First-principles data

Calculations on (1-ethyl-1,4-cyclohexadiene)(ethylbenzene)ruthenium adsorbed on a full inhibitor layer of bis(dimethylamino)dimethylsilane (bound by SiMe2(NMe2)2 → SiC4H12N* + C2H6N*; 1.1 per nm²) on TiN(100) (clean surface) (1.78 nm² cell) with r²SCAN+rVV10 (remark: not checked against measurements; its electronic state is in doubt) yield an E_ads of the molecule (negative = bound) of -0.82 eV.
With ωB97M-V//ωB97X-D3(BJ) (ωB97X-V for some structures), we obtain for the gas-phase protolysis Ru(C2H5)Cp(CO)2 + HCOOH → Ru(C2H5)(HCOO)(CO)2 + CpH a transmission coefficient κ (Eckart tunneling, highest TS, 100 °C) of 4, a transmission coefficient κ (Eckart tunneling, highest TS, 200 °C) of 2.2, a transmission coefficient κ (Eckart tunneling, highest TS, 300 °C) of 1.7 and a transmission coefficient κ (Eckart tunneling, highest TS, 400 °C) of 1.5.
Calculations on the reaction Ru(tmm)(CO)3 → Ru(tmm)(CO)2* + CO* (Ru(tmm)(CO)3 = tricarbonyl(trimethylenemethane)ruthenium) at a full inhibitor layer of trimethoxy(propyl)silane (bound by Si(nPr)(OMe)3 → SiC5H13O2* + CH2O* + ½ H2; 2.0 per nm²) on bare (110) face of molybdenum (1.54 nm² cell, gas at 10 Pa) with transition-state theory on r²SCAN+rVV10 (remark: not checked against measurements; from a constrained structure, not a true saddle; the inhibitors move aside, over an unknown barrier; the top may be a constrained point on the way into the layer; with estimated vibrations) yield a log10(ν / s⁻¹) of the reaction out of the adsorbed state at 250 °C of 11.0 and a log10 k_fwd (k_fwd in s⁻¹, adsorbed reactant) at 250 °C of 3.1.
With CCSD(T)//ωB97X-D3(BJ), we obtain for gaseous PtOCl2 (name: dichlorooxoplatinum) (remark: not checked against measurements) a VDE of the anion of 4.05 eV.
With RPBE//r²SCAN+rVV10, we obtain for the etch step (*N)2(*NH)Si(NH2) + H2O(g) → (*N)2Si(NH2)(OH)···*NH2 (H2O adding across the Si-N back bond (to *NH)) on Si3N4(0001) (β phase) covered by NH2 at 6.0 per nm² and NH at 6.0 per nm² (1.50 nm² cell) (remark: r2SCAN+rVV10 missed its lab check on barriers) a forward activation barrier starting from the adsorbed reactant of 2.33 eV, a transition state energy with respect to the separated reactants of 2.20 eV and a reverse reaction barrier of 0.51 eV.
With r²SCAN with HSE06 band edges + a polaron self-interaction correction, we obtain for the point defect Na_i in ordered Hf0.5Zr0.5O2 in Cmmm, orthorhombic (remark: the carriers may be the host's own; a lower state may be missing; such peaks were too low in GaN) a peak emission energy Eem for hole capture at charge 0 (if radiative) of 3.88 eV.
Calculations on the O atom (of those within 4 Å) whose 1s level changes most at an O vacancy holding one H (charge -1; with two electrons trapped on metals) in amorphous InGaZnO_x (In/Ga/Zn molar ratio 1/1/2) with r²SCAN ΔSCF (remark: not checked against measurements; a learned potential made the glass; without the cell's charged background, about 0.2 eV higher per unit of positive charge; most sites may ionize in a larger cell; most sites include a lasting rearrangement of the glass; most sites are probably less stable than at charge +1) yield a mean shift in O 1s core-electron binding energy (ΔCEBE) across 13 sites, measured from the oxygen average in the defect-free film of -0.23 eV, an O 1s BE shift vs. the defect-free film's O mean (lowest of 13 sites) of -1.36 eV and an O 1s core-level binding energy shift relative to the O average in the defect-free film (maximum over 13 sites) of 0.68 eV.
With LDA, we obtain for (Mg, W) co-doped rutile TiO2 with 1 Mg and 1 W on Ti sites in 8 formula units (lowest arrangement found, stress-free, space group P1, the ideal rutile cell's axes a ≤ b) (remark: not checked against measurements) a length of lattice vector a of 4.578 Å, a lattice constant b of 4.579 Å, a length of lattice vector c of 2.943 Å, a volume per formula unit of 30.84 Å^3 and a largest absolute difference between a cell angle and 90° of 0.2 degrees.